[PBEsol on HSE06 geometries] 4H-silicon carbide, Nb_Si center, 4H polytype, charge -1, spin 1, on the quasi-cubic site of Si, about C3v symmetry, nucleus: Si with 4 C at 1.88 to 1.90 Å, 4.52 Å from the atom with the most spin, mean of 3 alike (remark: the isotropic part lacks core polarization): isotropic ²⁹Si hyperfine coupling a = -3.57 MHz, axial ²⁹Si hyperfine coupling b (A∥ = a + 2b) = -0.10 MHz